monoclinic ZrO2, molybdenum atom occupying a zirconium lattice site, energetically preferred configuration in each charge state by DD-r2SCAN (remark: the supercell may bias an open shell's anisotropy; not checked against measurements) -> lowest principal value of the force dipole tensor at defect charge q = +1, Fermi level at the top of the valence band (positive when it dilates the crystal) -11.1 eV, P2 (principal elastic dipole components ordered P1 ≤ P2 ≤ P3, positive = expansive), q = +1, EF = E_VBM -6.7 eV, largest eigenvalue of the defect force-dipole tensor at charge +1, with the Fermi level at the valence band edge (positive when the defect expands the lattice) -3.6 eV